Simulation summary

When Nb2C2H in P63/mmc is calculated with DFT-r2SCAN, the enthalpy of formation is -0.28 eV per atom.
We ran r2SCAN+D4 on C5H2NBrCl4 in P1, No. 1 (no spin) and found that its calculated band-gap energy is 3.24 eV.
We ran DFT-r2SCAN on tavorite LiMg(SO4)F and found that its ρ is 2.77 g/cm3, its energy above the lowest-energy combination of other phases is 2 meV atom⁻¹ and its E_coh per atom is 4.72 eV per atom.
We ran r2SCAN+rVV10 on V2MoO8 in P1, No. 1 (no spin) and found that its ρ is 3.77 g/cm3 and its E_coh per atom is 5.82 eV per atom.
When Na2IrTeO6 in R3, No. 146 is calculated with DFT-r2SCAN, the ρ is 6.05 g/cm3, the energy above the lowest-energy combination of other phases is 24 meV atom⁻¹ and the E_coh per atom is 4.21 eV per atom.
When TlFe2OCl5 in P4/mbm is calculated with r2SCAN+U+rVV10, the cell volume per atom is 22.3 Å^3/atom.
When Rb3LaV2O8 in P-3m1 is calculated with DFT-r2SCAN, the cell volume per atom is 18.6 Å^3/atom.
We ran DFT-HSE06 on MnAlSb2O6 in P-1, No. 2 and found that its calculated direct gap Eg^dir is 2.81 eV.
When zinc-blende ZnSe in F-43m, No. 216 is calculated with G0W0 with the Wannier-Mott model (from r2SCAN) (remark: with the Wannier-Mott model standing in for that equation), the calculated G0W0+BSE optical gap is 2.74 eV. In the lab, it shows a band gap of 2.67 eV (300 K, direct).
We ran DFT-PBE on LuB3O6 in R3, No. 146 and found that its calculated direct gap Eg^dir is 5.35 eV.
We ran a fit to the RPA's screening (on r2SCAN's bands) on LaThI6 in I4/m and found that its range-separation parameter of the model dielectric function is 1.15 Å⁻¹.
We ran DFT-r2SCAN on MnFe2S4 in Imma, No. 74 and found that its cell volume per atom is 17.8 Å^3/atom.
We ran DFT-r2SCAN on Bi2Al2Cr2O9 in P2, No. 3 (remark: the magnetic order is undecided) and found that its magnetic moment is 0.00 Bohr magnetons per atom.
We ran DFT-PBEsol on LuPaIr2 in P21/c, No. 14 and found that its cell volume per atom is 19.9 Å^3/atom.
When CuMn5Ge2O12 in P1, No. 1 is calculated with DFT-r2SCAN, the ρ is 5.56 g/cm3, the energy above the lowest-energy combination of other phases is 55 meV atom⁻¹ and the E_coh per atom is 4.93 eV per atom.
When Ca2MnWO6 in P21/c, No. 14 is calculated with r2SCAN+rVV10, the cell volume per atom is 11.8 Å^3/atom.
When LiGdBi in Pnma is calculated with the free ion's multiplets, the free-ion μ_eff of the f ion at 300 K is 7.9 μB.
We ran DFT-r2SCAN on Li2MgBr4 in Cmmm and found that its cell volume per atom is 23.7 Å^3/atom.
When CsLiHg2S3 in R3m, No. 160 is calculated with DFT-HSE06, the calculated direct gap Eg^dir is 1.39 eV.
When RbP3O8 in P1, No. 1 is calculated with DFT-r2SCAN, the magnetic moment is 0.00 Bohr magnetons per atom.
When ordered CdGe0.5Si0.5P2 in I-4, No. 82 is calculated with DFT-r2SCAN, the enthalpy of formation is -0.23 eV per atom.
When Sm3Ir4Ga4 in Immm, No. 71 is calculated with DFT-PBE, the cell volume per atom is 19.4 Å^3/atom.
We ran r2SCAN+U+rVV10 on Fe2OCl4 in Cmc21 and found that its enthalpy of formation is -1.13 eV per atom.
We ran DFT-r2SCAN on Mg3Ti4V2N9 in I41/a, No. 88 (no spin) and found that its incompressibility is 247 GPa.